Computed values

freestanding (112)-oriented tetragonal Hf0.5Zr0.5O2 (P42/nmc) thin film with a thickness of 8 cation layers, indices based on a 3.6 × 3.6 × 5.2 Å unit cell, layered Hf/Zr ordering, 3 adsorbed HCl per face, 37 Å² surface cell; r2SCAN on r2SCAN+rVV10 geometries (remark: not checked against measurements; it may have no barrier to the lower form; only metastable); surface energy (mean of both faces, relative to the crystal and free HCl at 0 K): -0.30 J/m²; energy relative to the bulk monoclinic (P21/c) phase and free HCl at 0 K: 28.1 meV per cation